{"compound": "magnesium titanate", "space_group": "R-3", "system": "lattice parameters set to MgSiO3 values", "method": "DFT (r2SCAN)", "calculated energy band gap [eV]": 4.17, "experimental value": "unstrained MgTiO3 (R-3): band gap 3.7 eV (298 K)"}
{"compound": "ordered In0.5Ga0.5P0.5As0.5", "space_group": "Pm", "method": "HSE06@PBE", "calculated energy band gap [eV]": 1.04}